Simulation summary

1. AgCuAl<sub>2</sub>S<sub>4</sub> [#121]: DFT (PBEsol) θ<sub>D</sub> from the mean sound velocity 333.1 K
2. (11-20)-oriented CaNiSi<sub>2</sub> surface [#194], 7.7 Å thick: SevenNet-0 (machine-learned potential) surface formation energy 0.80 J m-2
3. Zr3GeO8 [I-42m], Li substituting for Ge, 1 in 4: HSE06 hybrid DFT energy of substitution 7.96 eV
4. Sc<sub>2</sub>C (discandium carbide) [#164], (10-10) slab, 14.2 Å thick: WC workfunction 2.77 eV
5. TiRu3RhAl3 [P4mm], (110) surface, 6.4 Å film: HSE06 hybrid DFT workfunction 4.66 eV
6. BaLaAgS<sub>3</sub> [#11], neutral V<sub>S</sub> (6-fold site), 24-site supercell, all Δμ = 0 relative to the elemental phases: r2SCAN meta-GGA formation energy 3.70 eV
7. Sb2S3, sheet: r2SCAN+D4 orientationally averaged effective hole mass (harmonic average) 1.824 m_0
8. PdAl<sub>2</sub> [#225], W<sub>Pd</sub>, substituted fraction x = 1/16: r2SCAN+SOC (remark: doubtful) energy of substitution 4.12 eV
9. (010)-oriented YSc<sub>2</sub>CuAl<sub>3</sub>Ge<sub>2</sub> surface [#38], 17.7 Å thick: r2SCAN meta-GGA density of states within about 0.2 eV of the Fermi energy 0.420 states/eV per atom
10. chalcopyrite copper gallium disulfide, Sn<sub>Cu</sub>, substituted fraction x = 1/8: MACE-MPA-0 (machine-learned potential) energy of substitution 1.81 eV
11. Sr2Ga2Ge [C2/m]: PET-MAD-S 1.6 (machine-learned potential) (remark: without LO-TO splitting) highest-frequency Γ mode without LO–TO splitting 269 cm-1
12. NbPt<sub>2</sub> [#71]: r2SCAN meta-GGA heat of formation -0.77 eV atom⁻¹
13. BaCuBSe<sub>3</sub> [#12]: DFT (PBEsol) V/N 23.4 Å^3/atom
14. Au2In3 [P-3m1]: vdW-DF3-opt2 heat of formation -0.15 eV atom⁻¹
15. Ba<sub>2</sub>Zr<sub>3</sub>O<sub>8</sub> [#12], neutral V<sub>O</sub> (site 1 of 3), 26-site supercell, all Δμ = 0 relative to the elemental phases: r2SCAN meta-GGA formation energy 6.79 eV
16. Rb₂AgNbSe₄ [Fddd], (100) slab, 7.5 Å thick: PET-OMat-S (machine-learned potential) surface formation energy 0.70 J m-2
17. CrSb<sub>3</sub>S<sub>8</sub> [#166], neutral V<sub>S</sub> (next to 3 Sb), 24-atom simulation cell: rVV10 density of states within about 0.4 eV of the Fermi energy 0.338 states/eV per atom, DOS spin polarization near E<sub>F</sub> 17.83 %, net μ<sub>spin</sub> per cell 2.605 μB, maximum atom-resolved spin moment 2.102 μB
18. PH<sub>4</sub>I [#129]: HSE06+D3 V/N 15.4 Å^3/atom
19. (010)-oriented orthorhombic copper germanium selenide surface, 5.8 Å thick: r2SCAN meta-GGA density of states within about 0.2 eV of the Fermi energy 0.159 states/eV per atom
20. Co<sub>2</sub>HfSi<sub>2</sub> [#139], Mn<sub>Co</sub>, substituted fraction x = 1/10: DFT (PBEsol) energy of substitution 0.73 eV
21. Sr<sub>3</sub>SeTe<sub>2</sub> [#164], neutral Se<sub>i</sub>, 24-atom simulation cell: r2SCAN meta-GGA maximum host-atom displacement 1.140 Å
22. Zn3GaAlN4 [Cc]: SevenNet-l3i5 (machine-learned potential) heat of formation -0.33 eV atom⁻¹
23. (010)-oriented GaAl<sub>3</sub>N<sub>2</sub>P<sub>2</sub> surface [#8], 5.2 Å thick: DFT (PBEsol) IP 5.38 eV
24. Ti<sub>2</sub>RuNi<sub>2</sub>Al<sub>5</sub> [#123]: BEEF-vdW (remark: doubtful: it includes the strain energy of another functional's geometry) heat of formation -0.57 eV atom⁻¹